{"compound": "orthorhombic V₇Tc₇Ni₃Al₄B₁₄", "space_group": "Amm2", "system": "(001) slab, spin-restricted", "method": "DFT (r2SCAN)", "specific surface energy [J m⁻²]": 2.37}
{"compound": "tetragonal Mn₆AlSb", "space_group": "P4/mmm", "system": "(001) slab", "method": "DFT (r2SCAN)", "specific surface energy [J m⁻²]": 1.10}
{"compound": "monoclinic Mg₃V₇Si₅O₂₀", "space_group": "C2/m", "system": "(111̄) slab", "method": "r2SCAN+U", "remark": "may be polar", "specific surface energy [J m⁻²]": 1.98}
{"compound": "tetragonal TaMoO₄", "space_group": "P4̄2₁m", "system": "(100) slab", "method": "r2SCAN+U", "specific surface energy [J m⁻²]": 1.43}
{"compound": "orthorhombic CO", "space_group": "Pnma", "system": "(010) slab", "method": "r2SCAN+rVV10", "specific surface energy [J m⁻²]": 0.06}
{"compound": "tetragonal BaCrS₂", "space_group": "P4/nmm", "system": "(111) slab", "method": "DFT (r2SCAN)", "specific surface energy [J m⁻²]": 0.57}
{"compound": "MgMnCo3Ge", "space_group": "P63mc", "system": "(11-20) surface", "method": "r2SCAN+rVV10", "specific surface energy [J m⁻²]": 2.03}
{"compound": "LiFeAlH6", "space_group": "P312", "system": "(11-20) surface, no spin", "method": "DFT (r2SCAN)", "specific surface energy [J m⁻²]": 0.17}
{"compound": "cassiterite (SnO₂)", "system": "(100) slab", "method": "r2SCAN+rVV10", "specific surface energy [J m⁻²]": 1.70}
{"compound": "tetragonal Y₂Rh₃AuZn₂", "space_group": "P4/mmm", "system": "(110) slab", "method": "r2SCAN+rVV10", "specific surface energy [J m⁻²]": 1.32}
{"compound": "Li5MgSbTe2", "space_group": "P3m1", "system": "(11-20) surface", "method": "r2SCAN+rVV10", "specific surface energy [J m⁻²]": 0.54}
{"compound": "tetragonal Nb₂Mo₂Mn₈InAlSn₂", "space_group": "P4/mmm", "system": "(101) slab", "method": "r2SCAN+rVV10", "specific surface energy [J m⁻²]": 1.77}
{"compound": "tetragonal YFe₂B₂", "space_group": "I4/mmm", "system": "(104) slab", "method": "DFT (r2SCAN)", "specific surface energy [J m⁻²]": 2.16}
{"compound": "trigonal Co₅Ni", "space_group": "P3̄m1", "system": "(101̄0) slab", "method": "DFT (r2SCAN)", "specific surface energy [J m⁻²]": 2.61}
{"compound": "rhombohedral GeSeS₂", "space_group": "R3̄", "system": "(32̄1̄2) slab", "method": "DFT (r2SCAN)", "specific surface energy [J m⁻²]": 0.28}
{"compound": "trigonal ZrNb₃Fe₆Ga₂", "space_group": "P3m1", "system": "(011̄1) slab", "method": "DFT (r2SCAN)", "specific surface energy [J m⁻²]": 2.43}
{"compound": "orthorhombic LiBaSr₂Sc₂GaAs₂O₅", "space_group": "Cmme", "system": "(131) slab", "method": "DFT (r2SCAN)", "specific surface energy [J m⁻²]": 0.91}
{"compound": "AsTeCl", "space_group": "P3c1", "system": "(10-13) surface", "method": "r2SCAN+rVV10", "remark": "perhaps lowered by a distortion", "specific surface energy [J m⁻²]": 0.32}
{"compound": "cubic TiH", "space_group": "Fm3̄m", "system": "(110) slab", "method": "DFT (r2SCAN)", "specific surface energy [J m⁻²]": 1.94}
{"compound": "monoclinic La₃Mg₄Sb₅O₂₁", "space_group": "C2", "system": "(001) slab", "method": "r2SCAN+U", "specific surface energy [J m⁻²]": 2.03}
{"compound": "KCN", "space_group": "Pmmn", "system": "(010) surface", "method": "DFT (r2SCAN)", "specific surface energy [J m⁻²]": 0.13}
{"compound": "alumotantite (AlTaO₄)", "system": "(110) slab", "method": "DFT (r2SCAN)", "specific surface energy [J m⁻²]": 1.40}
{"compound": "tetragonal MgZn₃Se₄", "space_group": "I4̄2m", "system": "(102) slab", "method": "DFT (r2SCAN)", "specific surface energy [J m⁻²]": 0.44}
{"compound": "MgZnScAlS5", "space_group": "P21/m", "system": "(001) surface", "method": "r2SCAN+rVV10", "specific surface energy [J m⁻²]": 0.13}